The (110) surface of tetragonal B<sub>4</sub>CO<sub>4</sub> (I-4, no. 82) (16.1-Å-thick slab) was studied in HISS, where its electron affinity equals 2.0 eV.